Simulation summary

tetragonal (P42/nmc) phase of HfO<sub>2</sub> doped with Cr on 12.5% of cation sites, with 3.12% of the O sites vacant for charge compensation, fully relaxed Hf<sub>28</sub>Cr<sub>4</sub>O<sub>62</sub> supercell, one special quasi-random structure | r2SCAN+rVV10 (remark: not checked against measurements; the tetragonal cell is distorted, and is tetragonal only on average) | mean optical permittivity: 4.85
an O vacancy near the interface of amorphous SiO2 on amorphous InGaZnO4 (model 2), 3.0 Å into the amorphous SiO2 from interface 2, at a site bonded to 2 Si | HSE06 (remark: one site in one model) | net spin moment (charge state 0): 0.00 μB | shortest distance across the vacancy, Si-Si (charge state 0): 2.39 Å
w-aluminum nitride, Ga at the Al position, uncharged defects, concentration 1×10^20 cm^-3 | r2SCAN + T-matrix and Boltzmann transport (remark: this method missed its lab check) | mean phonon-defect scattering rate from the mass change alone (2 THz): 0.33 ns⁻¹ | mean phonon-defect scattering rate from the mass change alone (3 THz): 2.2 ns⁻¹ | mean phonon-defect scattering rate from the mass change alone (4 THz): 10 ns⁻¹ | mean phonon-defect scattering rate from the mass change alone (6 THz): 150 ns⁻¹ | mean phonon-defect scattering rate from the mass change alone (8 THz): 59 ns⁻¹ | mean phonon-defect scattering rate from the mass change alone (12 THz): 53 ns⁻¹
surface reaction SiClI* → SiI* + Cl* on the Ni-terminated δ-Ni<sub>2</sub>Si(100) surface (axes b < a < c) | harmonic transition-state theory on RPBE//rev-vdW-DF2 (remark: an adsorbate has partly split) | log10 of the forward rate constant in s⁻¹ (200 °C): 5.2 | log10 of the forward rate constant in s⁻¹ (300 °C): 6.4 | log10 of the forward rate constant in s⁻¹ (400 °C): 7.3
hydrolytic scission of the Si–O bond of Si(OSiH<sub>3</sub>)<sub>2</sub>(CH<sub>3</sub>)–OSiH<sub>3</sub>, a molecular model of low-k organosilicate glass, promoted by ethylenediamine (EDA) in water, associative attack at 1 molar etchant, with 3 more water molecules included explicitly | ωB97M-V/SMD//B3LYP-D4 (remark: this method missed its lab check) | Gibbs energy barrier at 25 °C (largest rise from the reactants or any minimum reached first): 62.8 kJ/mol | log10 of the Eyring rate per bond in s⁻¹ (25 °C, 1 mol/L of etchant): 1.8 | log10 of the second-order Eyring rate constant per bond in L mol⁻¹ s⁻¹ (25 °C, dilute limit): 1.8
gaseous SbClBr, name: bromochloroantimony | ωB97M-V//ωB97X-D3(BJ) | Sb 5p share of the orbital emptied by vertical ionization: 77 % | Br 4p share of the orbital emptied by vertical ionization: 12 % | Cl 3p share of the orbital emptied by vertical ionization: 9 % | root-mean-square radius of the orbital emptied by vertical ionization: 1.9 Å
clean Si0.25Ge0.75(001)-2×1, band of the bend of SiH bonded to two Ge and Si (2 modes per cell) at the reacting site after the step Si2H6(g) → Si2H5* + H* (at the two atoms of one dimer (bare Si and bare Si)), 2.5 nm² cell | PBEsol (remark: the product may have lower forms) | harmonic wavenumber (intensity-weighted mean): 571 cm-1
gas-phase reaction AlCl2(OMe) → AlHCl2 + HCHO | CCSD(T)//PBE0-D3(BJ) (remark: not checked against measurements; the saddle lies below the separated products) | activation enthalpy at 298 K (one step): 185.1 kJ/mol
aqueous oxidation of the Si-P bond of SiH2(OH)-PH2 (a cluster model of phosphorus-doped silicon) by HO2⁻, 3 additional explicit water molecules, 1 M etchant, stepwise oxidation | DLPNO-CCSD(T)/CBS//B3LYP-D4 plus ωB97M-V/SMD solvation (remark: this method missed its lab check) | Gibbs energy of the reactant complex relative to the separated reactants (25 °C): -16.6 kJ/mol | Gibbs energy of the first transition state relative to the separated reactants (Si-O forms, 25 °C): 23.5 kJ/mol | Gibbs energy of the intermediate relative to the separated reactants (adduct, 25 °C): -4.2 kJ/mol | Gibbs energy of the second transition state relative to the separated reactants (P-O forms, Si-P breaks, O-O breaks and H transfer, 25 °C): 15.5 kJ/mol | Gibbs energy of the product complex relative to the separated reactants (25 °C): -422.0 kJ/mol
monoclinic hafnium oxide (P2<sub>1</sub>/c, monoclinic), interstitial Au, total magnetic moment 0 μB for q = +1 and 1 μB for q = 0 | HSE06 (remark: one charge is never the lowest (negative U); such barriers missed their lab check, and real ones can be far lower) | Marcus capture barrier (electron capture at charge +1): 0.04 eV
clean Ru(0001), reaction MoO2Cl2 → MoO2Cl* + Cl* at a full inhibitor layer of butanal (bound by butanal → C4H7O* + ½ H2; 3.8 per nm²), less one molecule per cell,, 10 Pa gas pressure, 1.57 nm² cell | transition-state theory on optB88-vdW//r2SCAN+rVV10 (remark: not checked against measurements; the inhibitors move aside, over an unknown barrier; with estimated vibrations) | log10 of the forward rate per site in s⁻¹, ignoring the reverse reaction (400 °C): 4.2
second intermediate in the aqueous cleavage of the Si-O bond of Si(OH)3-OSn(OH)3 (a cluster model of a silicate of Sn) by HF2⁻, 3 further explicit waters, etchant at 1 mol/L, associative path; at this point: adduct | ωB97M-V/SMD//B3LYP-D4 | Si-O Wiberg bond order (bond to the leaving group): 0.74 | intrinsic atomic orbital charge on the central Si: 1.89 e | intrinsic atomic orbital charge on the leaving O: -1.03 e | Si-F Wiberg bond order (new bond): 0.49
amorphous SiO2 with 4.1 OH per nm², band of the Si-O stretch of OH bonded to Si (mixed with the bend of OH bonded to Si; motion of the slab's own bonds; one mode per cell) at the reacting site after the step O-H* + SiCl4 → O-SiCl3* + HCl, 1.5 nm² cell | PBEsol (remark: one small patch, and a learned potential made the glass; the product may have lower forms) | mean length of the stretching bonds: 1.638 Å
the gas-phase dissociation Htfac⁻ → CF3C(OH)CHC(O)CH2 + H⁻, parent molecule: trifluoroacetylacetone (enol) | ωB97M-V//ωB97X-D3(BJ) (remark: not checked against measurements) | dissociation energy at 0 K: 4.09 eV
oxygen vacancy near the interface of silicon (001) with SiO<sub>2</sub>, 0.0 Å into the Si from interface 1, total charge 0, reaction: Si-Si + HF → Si-F + H-Si | r²SCAN (remark: one path at one site in one model; an end point may not be fully relaxed; the path dips below its start; the reactants have a lower arrangement; not checked against measurements) | energy of the initial state relative to the neutral site alone and HF in the gas: -0.08 eV
amorphous oxide with a metal composition of In:Ga:Zn = 2:1:1, O atom (bonded to 2 In and 1 Ga; 3.91 Å from the defect) at interstitial H (charge -1; as H on metal; nearest metals Zn at 1.6 Å, Ga at 1.8 Å, In at 3.0 Å, In at 3.2 Å and Zn at 3.3 Å) | r²SCAN (remark: not checked against measurements; a learned potential made the glass; usually not the lowest form at this charge; without the cell's charged background, about 0.2 eV higher per unit of positive charge; with the core hole its sign may differ) | initial-state O 1s binding-energy shift (relative to its element's mean in the defect-free film): 0.33 eV | initial-state O 1s binding-energy shift (relative to the same atom without the defect): -0.05 eV
pentatitanium trisilicide (Ti<sub>5</sub>Si<sub>3</sub>) (P6<sub>3</sub>/mcm, hexagonal), vacancy-mediated migration of Cu, replacing titanium, with a titanium-site vacancy as its partner | RPBE on r2SCAN geometries (remark: the same calculation in r2SCAN missed its lab check) | activation energy of diffusion at a fixed vacancy concentration: 2.20 eV
amorphous Si<sub>3</sub>N<sub>4</sub> with 4.3×10¹⁴ cm⁻² NH<sub>2</sub> and 4.3×10¹⁴ cm⁻² NH, reaction N-H* + Mo(NtBu)2(NMe2)2 → N-Mo(NtBu)2(NMe2)* + HNMe2 (Mo(NtBu)2(NMe2)2 = bis(tert-butylimido)bis(dimethylamido)molybdenum) at a full inhibitor layer of acetic acid (bound by AcOH + NH2* → C2H3O2* + NH3; 4.3 per nm²), in-plane cell area 1.16 nm² | r2SCAN+rVV10 (remark: not checked against measurements; an unconfirmed saddle; its edge-sharing tetrahedra may be unusually reactive; one patch of a glass that a learned potential made; the slab has a lower form) | transition-state energy (relative to the separated reactants): 1.22 eV | shift of the transition-state energy by the inhibitor (inhibited less uninhibited surface, each at its best site): 1.64 eV
the aqueous cleavage of the Si-Si bond of Si(SiH3)(OH)F-SiH3 (a cluster model of silicon) by HF2⁻, 3 further explicit waters, etchant at 1 mol/L, associative path | ωB97M-V/SMD//B3LYP-D4 (remark: this method missed its lab check; the change with temperature is unreliable) | Gibbs energy barrier at 80 °C (largest rise from the reactants or any minimum reached first): 62.1 kJ/mol | log10 of the Eyring rate per bond in s⁻¹ (80 °C, 1 mol/L of etchant): 3.7
gaseous tBuF, name: tert-butyl fluoride | binary-encounter-Bethe (BEB) theory on Hartree-Fock orbitals with an ωB97M-V threshold (remark: not checked against measurements) | electron energy at the peak of the ionization cross section: 84 eV
InGaZnO<sub>4</sub> in the amorphous phase, hydroxyl's O at interstitial H (charge +1) | HSE06 on r2SCAN geometries (remark: such values missed their lab check; a learned potential made the glass; some sites aren't minima in HSE06; some sites include a lasting rearrangement of the glass) | size of the quadrupole coupling C_Q of ¹⁷O (mean over 61 sites): 5.58 MHz | size of the quadrupole coupling C_Q of ¹⁷O (lowest of 61 sites): 3.76 MHz | size of the quadrupole coupling C_Q of ¹⁷O (highest of 61 sites): 8.00 MHz | scatter (1σ) of the size of the quadrupole coupling C_Q of ¹⁷O (over 61 sites): 0.96 MHz | size of the quadrupole coupling C_Q of ¹⁷O (mean over the 4 sites where it's bonded to 1 Ga and 1 Zn): 6.09 MHz | size of the quadrupole coupling C_Q of ¹⁷O (mean over the 7 sites where it's bonded to 1 Ga and 2 Zn): 5.52 MHz
first TS of Si-N bond scission by the HF<sub>2</sub>⁻ ion in aqueous solution (Si(NHSiH<sub>3</sub>)(OH)<sub>2</sub>-NHSiH<sub>3</sub> cluster model of silicon nitride), 3 further explicit waters, etchant at 1 mol/L, associative path; at this point: Si-F forms | B3LYP-D4/C-PCM | Si-N distance (bond to the leaving group): 1.832 Å | magnitude of the imaginary frequency: 92 cm-1 | Si-F distance (forming bond): 2.431 Å | angle between the forming bond and the bond to the leaving group: 76 degrees
zinc-blende silicon carbide, B at the C position, -1 charge state, 1 × 10²⁰ defects per cm³, excluding phonon scattering by free carriers | PBEsol (partly with r2SCAN force constants) + T-matrix and Boltzmann transport (remark: the same calculation in r2SCAN missed its lab check on dopants that give free carriers; the defect's scattering is probably a little low; the change in the bonds probably reaches beyond the atoms calculated) | mean phonon-defect scattering rate (2 THz): 0.018 ns⁻¹ | mean phonon-defect scattering rate (3 THz): 0.089 ns⁻¹ | mean phonon-defect scattering rate (4 THz): 0.30 ns⁻¹ | mean phonon-defect scattering rate (6 THz): 2.1 ns⁻¹ | mean phonon-defect scattering rate (8 THz): 13 ns⁻¹ | mean phonon-defect scattering rate (12 THz): 17 ns⁻¹
amorphous Pt2Si, melt-quenched | PBEsol (remark: even the perfect host changes shape in PBEsol, so it may not keep this structure; a learned potential made the glass) | typical distance from Si to the nearest Si: 3.18 Å | typical distance from Si to the nearest Pt: 2.36 Å | typical distance from Pt to the nearest Pt: 2.75 Å